DFT results

| formula | space group | system | functional | result |
|---|---|---|---|---|
| Zn3Ti2O7 | Cmc21 | - | DFT-r2SCAN | magnetic moment per atom 0.00 μ_B/atom |
| MoPb<sub>3</sub>O<sub>6</sub> | C2/c, monoclinic | - | r2SCAN+rVV10 | magnetic moment per atom 0.00 μ_B/atom |
| GdLiO<sub>2</sub> | Pnma, orthorhombic | - | HSE06, on the structure from r2SCAN | ε<sub>∞</sub> (HSE06) 3.52 |
| AlHg<sub>2</sub>CuTe<sub>4</sub> | I-4, tetragonal | - | DFT-r2SCAN | magnetic moment per atom 0.00 μ_B/atom |
| RhLaCa<sub>2</sub> | Cmcm, orthorhombic | - | DFT-r2SCAN | magnetic moment per atom 0.00 μ_B/atom |
| Cd<sub>3</sub>K<sub>2</sub>GeAs<sub>4</sub> | P-3m1, trigonal | - | Meep, on r2SCAN | image contrast of the mask's dense lines 93.1 %; reticle-induced offset in best focus between two pitches 12.0 nm |
| In<sub>8</sub>Ba<sub>8</sub>O<sub>19</sub> | Cm, monoclinic | - | r2SCAN+rVV10 | formation energy -2.34 eV per atom |
| LaPtSn | P-62m | - | Eliashberg theory (on r2SCAN's linear response, with PBEsol's spin-orbit correction) | r2SCAN electronic specific heat coefficient γ, including any spin-orbit correction 2.16 mJ/(mol K²); anisotropic Eliashberg Tc with the r2SCAN functional (incl. SOC correction, if any) 0.0 K; r2SCAN e-ph coupling parameter λ (incl. SOC correction, if any) 0.18; T<sub>c</sub> from the isotropic Eliashberg equations using r2SCAN with any SOC correction applied 0.0 K; λ × mean-squared phonon energy 21.6 meV²; logarithmic average phonon frequency ω<sub>log</sub> in r2SCAN, including any spin-orbit correction 9.7 meV |
| Cd<sub>2</sub>MgS<sub>3</sub> | Cmc2<sub>1</sub>, orthorhombic | - | a model fitted to full electron-phonon transport (PBEsol, on bands fitted to HSE06's) | optimal orientation-averaged n-type S²σ from a model fitted to full e-ph matrix elements 3.5 μW/(cm K²) |
| In<sub>3</sub>Cu<sub>2</sub> | P-3m1, trigonal | - | DFT-r2SCAN | formation energy 0.01 eV per atom |
| GaZnBa<sub>3</sub> | Cmcm, orthorhombic | - | rev-vdW-DF2 | theoretical VBM–CBM gap 0.00 eV |
| Co2Be3 | Cmcm | (021) surface | DFT-r2SCAN | surface energy per unit area 2.49 J m-2 |
| AgRh<sub>2</sub>Ba<sub>6</sub> | C2/m, monoclinic | - | DFT-r2SCAN | magnetic moment per atom 0.00 μ_B/atom |
| Cu<sub>2</sub>Ba<sub>3</sub>Li<sub>5</sub> | P4/mbm, tetragonal | - | linear response in r2SCAN | λ 0.30 |
| Hg<sub>3</sub>As<sub>2</sub>O<sub>8</sub> | R-3m, rhombohedral | - | DFT-HSE06 | theoretical minimum direct energy gap 1.42 eV |
| GdPb3 | Pm-3m | - | r2SCAN+rVV10 | magnetic moment per atom 0.00 μ_B/atom |
| LiLu2Te3 | C2/m | start: r²SCAN | G0W0 from r2SCAN | τ<sub>e</sub> at 2 eV (G₀W₀) 3.2 fs; G0W0 electron inelastic mean free path at 2 eV 0.8 nm; G0W0 electron inelastic mean free path at 5 eV 0.61 nm |
| Ni<sub>2</sub>LaGeAs | P4/nmm, tetragonal | - | DFT-PBEsol | line resistivity at 8 nm linewidth and 300 K (square cross-section) 34.4 uOhm cm |
| InCdPS | R3m, rhombohedral | - | derived from AMSET without the carriers' screening of phonons (r2SCAN's bands fitted to HSE06's, with spin-orbit coupling), and from the phonons' Boltzmann equation (r2SCAN+rVV10) | figure of merit zT at 900 K and optimal electron doping, with κ<sub>l</sub> scaled from its 300 K value 0.126 |
| Al<sub>2</sub>ZnGeN<sub>4</sub> | Pmn2<sub>1</sub>, orthorhombic | - | r2SCANh | magnetic moment per atom 0.00 μ_B/atom |
| Gd5Y3O12 | I212121 | - | Boltzmann equation in r2SCAN | relative coherence contribution to the lattice thermal conductivity at room temperature (r2SCAN) 5.79 %; mean phonon Γ/ω (r2SCAN, 300 K) 1.5 % |
| Ni<sub>2</sub>MgSc<sub>6</sub> | Immm, orthorhombic | (110) face, no spin | DFT-r2SCAN | E<sub>vac</sub> − E<sub>F</sub> 3.40 eV |
| ZnYAsO | P4/nmm, tetragonal | (001) face | DFT-r2SCAN | surface energy per unit area 0.83 J m-2 |
| Te<sub>2</sub>BrCl | C2/m, monoclinic | - | r2SCAN+rVV10 | atomic volume 31.6 Å³/atom |
| Os<sub>3</sub>Ta<sub>2</sub>Y | P4/mmm, tetragonal | - | DFT-r2SCAN | atomic volume 17.5 Å³/atom |
| InGaBi2 | I-42d | - | DFT-PBEsol | formation energy 0.06 eV per atom |
| Ni<sub>4</sub>La<sub>2</sub>LiGe<sub>3</sub> | P-4m2, tetragonal | - | phonons alone in r2SCAN, at 300 K | electron λ<sub>mfp</sub> (300 K, r2SCAN) 2.5 nm |
| CuAs | P6<sub>3</sub>/mmc, hexagonal | - | DFT-r2SCAN | compression modulus 113 GPa |
| TiZr<sub>3</sub>N<sub>4</sub> | Cmmm, orthorhombic | - | DFT-r2SCAN | D<sub>calc</sub> 6.84 g/cm³; ΔE vs. competing phases 56 meV atom⁻¹; cohesive energy 7.01 eV per atom; electronic DOS g(E<sub>F</sub>) 0.36 per eV per atom |
| InCo | P6/mmm, hexagonal | - | DFT-PBEsol | compression modulus 120 GPa |
| VY<sub>3</sub>O<sub>6</sub> | Ia-3, cubic | - | r2SCAN+U | D<sub>calc</sub> 5.00 g/cm³; ΔE vs. competing phases 96 meV atom⁻¹ |
| Hf<sub>3</sub>C<sub>2</sub>N | Immm, orthorhombic | spin-orbit: if heavy | the bands' velocities (r2SCAN, with PBEsol's spin-orbit correction) | ω<sub>p</sub> (r2SCAN + SOC correction, if any) 5.80 eV |